Computed values

When BH2(ads) on B-precovered Mo(110) with an B areal density of 23.2 × 10^14 cm⁻² (1.12 nm² of surface per periodic cell) is calculated with r²SCAN+rVV10//rev-vdW-DF2 (remark: the same calculation in rev-vdW-DF2 missed its lab check on clean surfaces; an adsorbed state may be short-lived), the formation energy with BH3(g) and H2(g) as reference states is -1.71 eV and the E_ads − E_ads(clean surface), positive if weaker is 0.95 eV.
We ran rev-vdW-DF2 on BH2(ads) on Cl-precovered Rh(111) with an Cl areal density of 4.0 × 10^14 cm⁻² (1.01 nm² of surface per periodic cell) (remark: this method missed its lab check on clean surfaces) and found that its formation energy with BH3(g) and H2(g) as reference states is -2.08 eV and its E_ads − E_ads(clean surface), positive if weaker is 0.21 eV.